Computed values

We ran LDA on the (010) surface of K3Na2I5 (space group Immm) (10.3 Å film) (remark: doubtful: it includes the strain energy of another functional's geometry) and found that its E_surf is 0.16 J/m2. We ran r2SCAN on the (001) surface plane of In₆GaBi₂ (space group C2/m) (film thickness 7.9 Å) and found that its E_surf is 0.29 J/m2. We ran PET-OMat-S (machine-learned potential) on the (101) surface plane of ZrTa₂Al₄ (space group I4/mmm) (film thickness 12.6 Å) and found that its E_surf is 1.85 J/m2. When the (001) surface plane of LaNiAu₂ (space group Cmcm) (film thickness 15.0 Å) is calculated with vdW-DF3-opt2 (remark: doubtful: it includes the strain energy of another functional's geometry), the E_surf is 1.37 J/m2.